Task: estimate the r²SCAN+rVV10+SOC result for Ag substituting for Ti in TiNbCo4Al2 (space group P-4m2) (1 in 4) (remark: doubtful).
Answer: energy of substitution 1.52 eV

Q: What does r2SCAN give for neutral antisite copper on the zirconium sublattice (Cu_Zr) in tetragonal ordered Zr₀.₅Ti₀.₅CuSi₂ (space group P4mm) (relative to the pure elements, supercell of 32 atoms)?
A: The formation enthalpy is 3.96 eV.

Task: estimate the r²SCAN+rVV10 result for the (001) face of monoclinic Sc₄FeTe (space group C2/c) (5.1 Å slab).
Answer: computed energy band gap 0.00 eV

Q: What does r²SCAN+SOC give for substitutional yttrium on the strontium site (Y_Sr) in hexagonal SrRhAs (space group P6₃/mmc) (1-in-8 replacement)?
A: The density of states within about 0.4 eV of the Fermi energy is 0.733 states/eV per atom.